Relaxed structures from a DFT study of interstitial H near the interface of Al2O3 on In-terminated InP(001)

They can include metastable forms and reference structures, such as a clean host or a free molecule. Learned potentials proposed many of the starting structures, and made any amorphous part.

A periodic cell (Al58H3In56O98P48, charge -1), relaxed in r2SCAN:
263
Lattice="11.8136 0 0 0 11.8136 0 0.3338 0.4991 31.6408" pbc="T T T"
In 0.449 0.171 0.003
In 6.572 5.636 0.041
O 7.926 10.881 0.045
In 8.984 3.167 0.213
In 11.507 6.307 0.178
In 2.728 3.38 0.266
In 6.1 0.057 0.39
In 8.929 9.267 0.916
In 2.915 9.138 1.001
H 7.454 4.67 1.248
P 4.389 4.888 1.552
P 7.401 1.798 1.699
P 1.489 1.738 1.794
P 10.323 4.705 1.76
P 7.229 7.65 1.769
P 1.317 7.483 1.858
P 10.631 10.837 1.857
P 4.528 10.718 2.01
In 5.847 3.376 3.035
In 8.938 0.347 3.2
In 11.835 3.239 3.209
In 2.989 6.125 3.245
In 8.765 6.186 3.177
In 11.825 9.175 3.322
In 2.952 0.403 3.359
In 5.961 9.109 3.385
P 4.521 1.865 4.712
P 1.503 4.682 4.741
P 7.339 4.702 4.693
P 10.312 7.639 4.705
P 7.474 10.664 4.733
P 10.343 1.825 4.75
P 4.39 7.663 4.775
P 1.537 10.626 4.789
In 5.96 0.328 6.168
In 11.823 0.309 6.186
In 2.998 3.245 6.214
In 8.843 3.279 6.188
In 5.918 6.189 6.191
In 11.83 6.196 6.167
In 8.903 9.148 6.198
In 2.984 9.162 6.267
P 1.51 1.764 7.684
P 7.416 1.779 7.702
P 4.459 4.723 7.703
P 10.354 4.73 7.675
P 1.485 7.664 7.695
P 7.404 7.678 7.673
P 10.371 10.628 7.685
P 4.49 10.659 7.688
In 11.837 3.244 9.137
In 8.894 6.215 9.142
In 2.987 0.294 9.156
In 8.899 0.29 9.152
In 5.941 3.255 9.166
In 2.977 6.195 9.151
In 11.833 9.15 9.157
In 5.943 9.157 9.152
P 4.462 1.775 10.642
P 10.387 1.754 10.641
P 1.488 4.734 10.631
P 7.431 4.738 10.636
P 4.479 7.65 10.632
P 1.493 10.631 10.635
P 7.43 10.617 10.64
P 10.377 7.662 10.653
In 5.974 0.313 12.092
In 11.842 0.275 12.148
In 2.97 3.26 12.081
In 8.925 3.265 12.084
In 5.97 6.201 12.133
In 11.845 6.187 12.145
In 2.955 9.108 12.052
In 8.895 9.13 12.111
P 4.459 10.584 13.465
P 1.491 1.823 13.585
P 7.458 1.81 13.562
P 4.47 4.701 13.576
P 10.391 4.686 13.636
P 7.487 7.63 13.642
P 1.509 7.681 13.621
P 10.338 10.596 13.62
In 3.025 0.286 14.893
In 2.992 6.159 15.041
In 5.981 9.212 14.958
In 8.909 0.345 15.066
In 5.934 3.218 15.056
In 11.759 9.069 15.113
In 11.835 3.229 15.173
In 8.942 6.115 15.169
P 4.639 1.5 16.431
P 4.607 7.621 16.431
P 1.411 10.772 16.363
P 7.282 10.797 16.465
P 7.42 4.603 16.634
P 1.563 4.732 16.589
P 10.405 1.682 16.663
P 10.492 7.479 16.737
In 2.965 9.148 17.439
In 8.819 9.147 17.537
In 3.042 2.958 17.635
In 6.311 6.461 17.954
In 0.321 0.442 18.183
In 8.835 3.018 18.17
In 6.041 0.365 18.444
O 1.493 7.968 18.354
In 0.471 6.182 18.463
O 7.295 8.131 18.592
O 1.509 2.039 18.761
O 7.785 1.407 19.128
O 4.435 3.315 19.137
H 9.591 4.108 19.282
O 2.663 10.159 19.307
O 8.616 10.251 19.363
O 4.301 0.676 19.732
O 3.361 5.986 19.659
Al 1.305 9.006 19.747
O 5.618 10.245 19.807
O 0.692 4.599 19.898
Al 7.129 9.307 19.921
Al 4.583 4.818 19.984
O 6.056 5.825 19.953
O 11.406 9.34 19.991
O 11.536 11.787 20.107
Al 1.102 2.917 20.222
Al 10.094 10.664 20.329
Al 3.966 10.841 20.317
O 11.711 6.941 20.621
Al 4.357 2.223 20.724
Al 7.945 1.403 20.94
O 11.382 2.467 20.967
O 6.229 2.158 21.098
Al 3.064 6.795 21.14
O 2.248 8.317 21.094
O 2.575 2.921 21.211
O 9.511 0.445 21.331
Al 0.421 5.488 21.39
O 7.138 8.229 21.375
Al 6.178 6.709 21.529
Al 10.946 8.337 21.497
O 4.732 4 21.568
O 9.547 9.553 21.615
O 8.506 3.049 21.675
Al 11.347 0.814 21.82
O 3.174 10.622 21.984
Al 10.234 3.25 22.107
Al 6.664 3.655 22.107
O 2.087 5.633 22.125
O 4.517 6.896 22.134
O 7.273 11.918 22.097
O 4.248 1.148 22.311
O 10.899 4.875 22.387
O 1.229 0.882 22.531
O 6.886 5.42 22.53
Al 3.039 4.056 22.581
O 9.84 7.378 22.618
Al 2.143 9.235 22.63
Al 8.444 8.557 22.676
O 0.323 9.048 22.675
Al 5.924 1.036 22.777
Al 8.919 11.487 22.995
Al 2.838 12.108 22.983
O 10.814 11.447 23.223
O 10.956 2.243 23.385
O 6.454 2.642 23.545
Al 10.217 6.013 23.639
O 1.581 3.702 23.748
O 2.868 8.082 23.791
O 4.124 4.72 23.859
O 8.498 9.963 23.862
Al 1.031 2.007 23.95
Al 3.793 6.537 23.98
O 7.577 7.678 24.004
Al 11.75 10.207 23.989
O 8.764 1.107 24.11
Al 7.191 5.989 24.229
O 1.772 10.314 24.236
O 8.894 5.159 24.391
O 6.098 0.388 24.54
O 2.767 1.218 24.52
O 11.698 6.335 24.579
Al 7.261 1.706 24.782
Al 1.155 5.075 24.868
O 5.291 6.804 24.871
Al 10.26 1.583 25.043
Al 8.144 8.92 25.29
Al 2.388 8.955 25.263
O 12.042 1.373 25.382
Al 5.01 4.531 25.382
O 6.755 4.718 25.384
O 2.596 5.92 25.385
O 10.97 9.528 25.409
O 6.325 9.517 25.583
O 9.425 7.542 25.728
Al 8.494 4.083 25.832
O 10.187 3.275 25.891
Al 11.353 7.74 25.869
Al 6.022 11.199 26.011
Al 3.652 1.372 26.053
O 4.594 2.928 26.105
Al 5.387 8.114 26.089
O 7.779 2.46 26.231
O 1.016 4.248 26.439
O 1.23 8.285 26.376
O 3.714 8.717 26.38
O 9.701 12.214 26.406
O 4.513 11.768 26.703
O 8.565 9.672 26.896
Al 10.244 10.479 26.898
Al 0.711 0.951 26.994
O 4.503 5.287 27.015
Al 11.362 3.573 27.208
Al 2.608 5.057 27.151
O 11.096 6.519 27.191
Al 9.331 6.604 27.221
O 6.571 7.395 27.249
O 12.039 11.143 27.232
O 2.356 1.424 27.292
O 6.885 12.041 27.347
O 8.699 4.981 27.366
Al 8.414 1.18 27.505
Al 2.586 8.058 27.77
Al 4.826 3.597 27.871
O 11.489 1.981 28
O 1.914 6.395 28.112
Al 5.592 6.252 28.289
Al 7.649 8.796 28.258
O 3.081 3.762 28.352
O 10.792 9.406 28.43
O 4.164 7.489 28.546
Al 5.351 12.121 28.507
O 4.869 2.026 28.598
O 6.242 4.523 28.563
Al 12.071 6.113 28.571
O 8.848 7.428 28.644
O 6.078 9.604 28.646
O 8.788 2.563 28.663
Al 7.998 4.136 28.819
O 11.647 4.411 28.79
Al 0.363 10.389 28.802
Al 3.041 1.908 28.93
O 1.962 9.505 28.851
O 9.175 12.003 28.929
O 3.662 11.912 29.308
Al 10.478 1.33 29.36
Al 5.168 8.478 29.616
Al 9.998 8.369 29.688
O 11.464 7.105 29.812
O 8.449 9.477 29.773
O 11.686 11.769 29.862
O 6.114 6.991 29.968
Al 3.001 10.474 29.957
Al 8.021 11.151 29.954
O 6.432 11.994 29.974
O 1.712 2.157 30.117
Al 0.527 3.489 30.169
O 8.295 4.769 30.423
O 10.873 2.507 30.726
O 4.139 9.338 30.715
H 4.237 3.053 30.892
O 1.236 4.762 31.165
O 10.351 8.436 31.446
O 2.066 10.852 31.39

A periodic cell (Al58H3In56O98P48, charge -1), relaxed in r2SCAN:
263
Lattice="11.8136 0 0 0 11.8136 0 0.3338 0.4991 31.6408" pbc="T T T"
In 0.376 0.079 0.004
In 9.006 3.089 0.221
In 2.653 3.156 0.215
In 11.585 6.174 0.208
In 5.978 0.076 0.318
In 5.651 6.263 0.474
In 8.838 9.135 0.63
H 4.378 7.554 0.839
In 3.026 8.97 0.854
P 7.376 1.737 1.667
P 4.289 4.56 1.739
P 10.487 10.713 1.741
P 1.419 1.62 1.816
P 10.305 4.617 1.785
P 1.327 7.446 1.842
P 7.341 7.524 1.884
P 4.478 10.669 1.966
In 8.895 0.258 3.159
In 11.787 3.143 3.232
In 5.88 3.176 3.172
In 11.759 9.108 3.219
In 2.922 6.067 3.273
In 8.84 6.052 3.283
In 5.934 9.072 3.331
In 2.908 0.279 3.35
P 10.297 1.714 4.749
P 7.329 4.611 4.747
P 4.382 7.601 4.745
P 10.318 7.592 4.725
P 7.444 10.592 4.721
P 4.458 1.73 4.761
P 1.455 4.598 4.758
P 1.457 10.528 4.759
In 5.934 0.221 6.194
In 11.792 0.221 6.187
In 2.963 3.176 6.229
In 8.833 3.173 6.221
In 5.885 6.135 6.194
In 11.811 6.127 6.189
In 2.94 9.083 6.228
In 8.872 9.085 6.196
P 1.474 1.687 7.687
P 7.384 1.691 7.72
P 4.433 4.66 7.705
P 10.33 4.656 7.687
P 1.469 7.598 7.701
P 7.379 7.614 7.676
P 4.441 10.564 7.687
P 10.339 10.556 7.696
In 11.818 3.178 9.148
In 8.871 6.152 9.144
In 2.963 0.226 9.156
In 8.878 0.219 9.17
In 5.918 3.192 9.167
In 2.959 6.135 9.16
In 5.912 9.088 9.156
In 11.814 9.084 9.16
P 4.438 1.714 10.641
P 1.466 4.677 10.637
P 7.407 4.679 10.639
P 4.455 7.59 10.645
P 1.47 10.571 10.64
P 7.398 10.554 10.646
P 10.364 1.694 10.651
P 10.355 7.601 10.655
In 5.956 0.265 12.098
In 2.955 3.209 12.08
In 8.908 3.215 12.089
In 5.955 6.149 12.138
In 2.939 9.06 12.06
In 8.876 9.076 12.111
In 11.826 0.221 12.152
In 11.827 6.136 12.151
P 4.441 10.541 13.474
P 1.474 1.777 13.583
P 7.442 1.765 13.569
P 10.371 4.64 13.643
P 4.453 4.653 13.577
P 1.489 7.637 13.627
P 7.468 7.585 13.645
P 10.316 10.549 13.62
In 3.011 0.252 14.897
In 2.983 6.121 15.04
In 5.975 9.178 14.964
In 8.905 0.308 15.073
In 5.923 3.183 15.06
In 11.744 9.034 15.115
In 11.828 3.188 15.174
In 8.919 6.072 15.17
P 4.624 1.474 16.434
P 4.596 7.59 16.432
P 1.387 10.75 16.362
P 7.274 10.769 16.471
P 7.394 4.58 16.644
P 1.553 4.699 16.585
P 10.403 1.647 16.671
P 10.463 7.45 16.735
In 2.95 9.124 17.423
In 3.046 2.944 17.647
In 8.811 9.13 17.56
In 6.3 6.454 17.97
In 0.333 0.43 18.205
In 8.835 3.006 18.16
O 1.467 7.947 18.329
In 6.034 0.36 18.441
In 0.426 6.168 18.427
O 7.277 8.126 18.611
O 1.526 2.023 18.786
O 7.78 1.401 19.119
O 4.436 3.319 19.148
H 9.612 4.108 19.249
O 2.633 10.155 19.279
O 8.605 10.243 19.382
O 4.286 0.684 19.718
O 3.43 6.023 19.664
Al 1.27 8.988 19.716
O 5.599 10.246 19.801
O 0.732 4.611 19.877
Al 7.112 9.312 19.933
Al 4.612 4.819 19.993
O 6.094 5.815 19.975
O 11.365 9.331 19.965
O 11.547 11.773 20.129
Al 1.123 2.927 20.234
Al 10.082 10.673 20.341
Al 3.94 10.848 20.288
O 11.703 6.951 20.608
Al 4.35 2.221 20.731
Al 7.948 1.401 20.931
O 11.383 2.481 20.942
O 6.229 2.148 21.093
Al 3.111 6.829 21.14
O 2.241 8.32 21.055
O 2.594 2.96 21.233
O 9.507 0.454 21.318
Al 0.468 5.51 21.361
O 7.153 8.243 21.393
Al 6.204 6.718 21.544
Al 10.924 8.336 21.483
O 4.764 4.012 21.582
O 8.511 3.057 21.652
O 9.544 9.579 21.656
Al 11.34 0.837 21.813
O 3.153 10.642 21.942
Al 10.24 3.272 22.083
Al 6.672 3.651 22.093
O 2.121 5.665 22.102
O 7.275 11.91 22.088
O 4.555 6.972 22.157
O 4.248 1.137 22.304
O 10.944 4.886 22.348
O 1.224 0.921 22.513
O 6.942 5.417 22.516
Al 3.081 4.114 22.604
O 9.832 7.376 22.628
O 0.309 9.064 22.637
Al 2.121 9.265 22.562
Al 8.438 8.567 22.713
Al 5.926 1.039 22.761
Al 8.904 11.475 22.999
Al 2.817 12.114 22.984
O 10.794 11.477 23.216
O 10.958 2.269 23.367
O 6.473 2.645 23.533
Al 10.301 6.006 23.611
O 1.612 3.75 23.766
O 4.166 4.852 23.846
O 2.816 8.13 23.753
Al 1.042 2.052 23.931
O 8.459 9.955 23.908
Al 11.732 10.23 23.939
Al 3.808 6.649 24.001
O 7.549 7.657 24.029
O 8.771 1.105 24.108
O 1.749 10.416 24.136
Al 7.402 5.932 24.171
O 9.005 5.096 24.358
O 6.106 0.386 24.511
O 2.776 1.297 24.489
O 11.756 6.355 24.557
Al 7.267 1.709 24.772
Al 1.2 5.098 24.908
Al 10.275 1.583 25.029
O 5.152 6.871 25.104
Al 2.35 9.085 25.176
O 12.056 1.39 25.355
Al 5.038 4.819 25.418
O 6.819 4.815 25.39
O 2.642 5.938 25.442
Al 8.086 8.893 25.351
O 10.988 9.532 25.362
O 9.453 7.502 25.731
O 6.303 9.518 25.741
Al 8.541 4.061 25.849
Al 11.379 7.757 25.843
O 10.221 3.258 25.892
Al 3.651 1.552 26.015
Al 5.967 11.232 25.987
O 4.567 3.138 26.09
O 7.782 2.463 26.225
O 1.248 8.332 26.297
O 3.655 9.042 26.273
Al 5.281 8.171 26.365
O 9.716 12.202 26.402
O 1.037 4.308 26.486
O 4.507 11.939 26.672
O 8.656 9.636 26.921
Al 10.297 10.469 26.862
Al 0.724 0.999 26.977
O 2.346 1.57 27.249
Al 11.378 3.593 27.227
Al 2.677 5.152 27.176
O 4.596 5.414 27.154
O 11.204 6.534 27.173
Al 9.437 6.56 27.228
O 12.065 11.178 27.186
O 6.857 12.052 27.312
O 8.813 4.939 27.377
O 6.78 7.45 27.356
Al 8.411 1.125 27.497
Al 2.598 8.242 27.648
Al 4.875 3.719 27.869
O 11.503 1.995 28.015
O 2.058 6.54 28.123
O 4.422 7.851 28.131
Al 5.815 6.255 28.328
Al 7.928 8.711 28.324
Al 5.319 0.491 28.444
O 3.11 3.877 28.387
O 10.905 9.344 28.366
Al 0.392 6.138 28.544
O 4.862 2.163 28.572
O 8.892 2.503 28.623
O 6.386 4.529 28.552
O 9.045 7.341 28.702
O 11.692 4.45 28.799
O 1.993 9.606 28.77
Al 0.383 10.423 28.755
Al 3.03 2.027 28.892
Al 8.127 4.095 28.863
O 6.532 9.693 28.932
O 9.062 11.93 28.946
O 3.626 12.049 29.236
Al 10.383 1.311 29.322
Al 5.278 8.615 29.495
Al 10.228 8.288 29.715
O 11.692 7.121 29.824
Al 7.786 10.958 29.828
O 11.656 11.765 29.818
O 8.762 9.421 29.875
Al 2.988 10.604 29.886
O 6.356 12.13 29.898
O 5.9 7.016 30.011
O 1.739 2.209 30.128
Al 0.48 3.464 30.168
O 8.474 4.677 30.437
O 4.179 9.479 30.481
O 10.87 2.44 30.725
H 4.302 2.962 30.928
O 1.214 4.702 31.211
O 2.083 10.835 31.359
O 10.481 8.276 31.502
O 7.889 11.105 31.616

A periodic cell (Al58H3In56O98P48, charge +1), relaxed in HSE06:
263
Lattice="11.8136 0 0 0 11.8136 0 0.3338 0.4991 31.6408" pbc="T T T"
In 6.311 5.511 0.035
O 7.342 10.66 0.04
H 9.162 6.715 0.088
In 5.725 0.252 0.243
In 0.004 5.978 0.218
In 0.217 11.71 0.201
In 2.697 2.859 0.289
In 8.99 3.024 0.254
In 8.53 9.12 0.632
In 2.905 9.118 0.953
P 4.394 4.483 1.466
P 7.375 1.658 1.653
P 10.358 10.47 1.748
P 10.288 4.606 1.753
P 7.159 7.313 1.761
P 1.393 7.385 1.82
P 1.323 1.482 1.875
P 4.513 10.628 2.02
In 5.867 3.114 3.123
In 8.846 0.161 3.158
In 11.723 3.084 3.249
In 3.022 5.935 3.162
In 8.773 6.024 3.267
In 5.866 8.928 3.334
In 11.732 8.972 3.275
In 2.888 0.174 3.405
P 10.263 1.613 4.722
P 4.449 1.676 4.72
P 1.49 4.528 4.662
P 7.305 4.538 4.708
P 4.358 7.459 4.731
P 10.285 7.481 4.726
P 7.415 10.459 4.674
P 1.417 10.427 4.762
In 5.918 0.134 6.157
In 11.769 0.149 6.198
In 2.955 3.11 6.209
In 8.805 3.09 6.2
In 5.889 6.038 6.212
In 11.83 6.023 6.161
In 2.915 8.973 6.222
In 8.859 9.012 6.205
P 10.327 4.568 7.638
P 4.424 10.48 7.638
P 1.466 1.624 7.653
P 7.36 1.607 7.681
P 4.415 4.583 7.691
P 1.447 7.507 7.683
P 7.369 7.54 7.661
P 10.32 10.487 7.685
In 2.958 0.157 9.13
In 11.811 3.111 9.137
In 8.878 6.076 9.124
In 5.902 9.027 9.143
In 8.861 0.16 9.164
In 5.908 3.115 9.155
In 2.953 6.066 9.162
In 11.805 9.017 9.152
P 4.424 1.646 10.614
P 10.352 1.638 10.628
P 1.455 4.613 10.619
P 7.402 4.613 10.605
P 4.446 7.536 10.625
P 10.345 7.538 10.629
P 1.465 10.513 10.61
P 7.383 10.496 10.626
In 5.947 0.214 12.087
In 2.953 3.151 12.069
In 8.901 3.164 12.077
In 5.958 6.096 12.118
In 11.829 6.091 12.136
In 2.939 9.018 12.052
In 8.871 9.023 12.095
In 11.829 11.987 12.133
P 7.429 1.72 13.549
P 4.434 10.503 13.466
P 1.474 1.727 13.569
P 4.452 4.606 13.552
P 10.365 4.604 13.614
P 7.46 7.543 13.625
P 1.487 7.597 13.607
P 10.316 10.503 13.588
In 3.016 12.03 14.904
In 8.899 0.257 15.04
In 2.995 6.089 15.019
In 5.972 9.143 14.953
In 5.924 3.15 15.05
In 11.83 3.166 15.143
In 11.754 9.015 15.098
In 8.931 6.046 15.151
P 4.623 1.454 16.442
P 4.589 7.565 16.424
P 1.389 10.724 16.369
P 7.272 10.738 16.457
P 10.388 1.629 16.619
P 7.397 4.567 16.622
P 1.558 4.672 16.564
P 10.471 7.433 16.715
In 2.949 9.099 17.433
In 8.807 9.103 17.544
In 3.049 2.931 17.651
In 6.314 6.444 17.955
In 8.824 2.975 18.121
In 0.318 0.463 18.157
In 6.049 0.345 18.442
In 0.459 6.16 18.403
O 1.477 7.939 18.367
O 7.28 8.112 18.612
O 1.502 2.047 18.785
O 7.767 1.403 19.136
O 4.422 3.335 19.155
H 9.613 4.033 19.238
O 2.687 10.129 19.29
O 8.632 10.221 19.364
O 4.321 0.694 19.748
O 3.402 6.026 19.673
Al 1.303 8.991 19.748
O 5.636 10.267 19.814
O 0.696 4.634 19.892
Al 7.134 9.306 19.925
Al 4.595 4.836 19.997
O 6.078 5.83 19.967
O 11.422 9.374 20.02
O 11.515 11.816 20.075
Al 1.116 2.953 20.236
Al 10.094 10.671 20.329
Al 3.967 10.856 20.301
O 11.721 6.99 20.646
Al 4.369 2.251 20.732
Al 7.963 1.441 20.945
O 11.405 2.499 21.01
O 6.249 2.2 21.119
Al 3.092 6.84 21.14
O 2.262 8.352 21.107
O 2.587 2.975 21.233
O 9.521 0.476 21.335
Al 0.45 5.537 21.376
O 7.159 8.256 21.406
Al 6.201 6.734 21.525
Al 10.96 8.373 21.521
O 4.758 4.04 21.587
O 9.56 9.588 21.644
O 8.532 3.091 21.678
Al 11.36 0.818 21.765
O 3.158 10.694 21.967
Al 10.255 3.294 22.128
Al 6.696 3.703 22.1
O 2.111 5.685 22.126
O 4.547 6.963 22.143
O 7.307 11.992 22.146
O 4.269 1.207 22.329
O 10.938 4.923 22.392
O 1.213 0.947 22.535
O 6.943 5.469 22.541
Al 3.065 4.12 22.594
Al 2.147 9.303 22.612
O 9.852 7.422 22.668
Al 8.459 8.605 22.71
O 0.333 9.093 22.698
Al 5.951 1.125 22.778
Al 2.834 0.375 22.967
Al 8.943 11.547 23.018
O 10.834 11.511 23.215
O 10.948 2.367 23.471
O 6.509 2.723 23.558
Al 10.29 6.049 23.644
O 1.604 3.773 23.783
O 4.146 4.837 23.85
O 2.879 8.161 23.783
Al 0.997 2.088 23.941
Al 3.815 6.637 23.941
O 8.526 10.012 23.902
Al 11.766 10.273 23.98
O 7.594 7.732 24.076
O 8.803 1.135 24.191
Al 7.347 6.011 24.209
O 1.781 10.398 24.221
O 8.983 5.201 24.449
O 6.11 0.491 24.541
O 2.759 1.32 24.499
O 11.729 6.402 24.627
Al 7.297 1.786 24.794
Al 1.188 5.138 24.893
O 5.239 6.869 24.959
Al 10.269 1.69 25.109
Al 2.408 9.054 25.233
Al 8.18 8.988 25.341
O 12.045 1.467 25.415
Al 5.033 4.797 25.39
O 6.805 4.853 25.428
O 2.63 5.982 25.415
O 11.007 9.614 25.432
O 6.362 9.628 25.668
O 9.466 7.613 25.799
Al 8.516 4.154 25.917
Al 11.399 7.822 25.895
Al 3.649 1.574 25.998
O 10.202 3.355 26.014
Al 6.007 11.325 25.989
O 4.572 3.151 26.106
Al 5.407 8.214 26.116
O 7.789 2.534 26.266
O 3.746 8.894 26.343
O 1.279 8.38 26.375
O 9.738 0.504 26.528
O 1.021 4.382 26.5
O 4.527 11.985 26.688
Al 10.308 10.563 26.907
Al 0.718 1.066 27.015
O 8.654 9.73 26.971
Al 2.638 5.206 27.144
O 4.547 5.483 27.082
O 2.355 1.591 27.258
Al 11.401 3.679 27.288
Al 9.406 6.644 27.256
O 11.165 6.627 27.266
O 6.646 7.578 27.331
O 12.06 11.255 27.266
O 6.875 12.121 27.337
O 8.718 5.056 27.468
Al 8.394 1.252 27.582
Al 2.652 8.23 27.746
Al 4.829 3.789 27.853
O 11.555 2.087 28.116
O 2.024 6.555 28.147
Al 5.626 6.409 28.311
Al 7.853 8.806 28.318
Al 5.323 0.563 28.429
O 3.093 3.929 28.352
O 10.922 9.412 28.445
O 4.294 7.788 28.482
O 4.855 2.243 28.617
O 6.25 4.67 28.616
Al 0.376 6.234 28.608
O 8.769 2.661 28.745
O 8.964 7.44 28.725
O 2.035 9.644 28.828
Al 0.431 10.47 28.8
Al 3.054 2.058 28.857
Al 7.966 4.222 28.923
O 11.706 4.536 28.875
O 6.521 9.73 29.052
O 9.054 12.065 29.056
O 3.648 12.063 29.246
Al 10.444 1.335 29.387
Al 10.184 8.34 29.696
Al 5.292 8.632 29.671
O 11.705 7.23 29.929
Al 3.042 10.624 29.942
Al 7.749 11.065 29.898
O 11.697 11.819 29.886
O 6.349 12.223 29.866
O 6.066 7.061 30.011
O 8.806 9.536 29.976
O 1.93 2.356 30.206
Al 0.546 3.487 30.185
O 8.117 4.76 30.65
O 10.885 2.514 30.743
O 4.208 9.51 30.684
O 1.296 4.667 31.274
O 2.052 10.851 31.374
H 4.56 2.112 31.612
O 10.106 7.939 31.559
